Q: What does PBEsol give for SiO2: α-quartz with 1 C and 3 N added, and 2 O removed, structure 86bad6?
A: The energy from the start is -0.07 eV.

Task: estimate the r²SCAN result for IrScB₄ (No. 71).
Answer: magnetic moment 0.0 μB per atom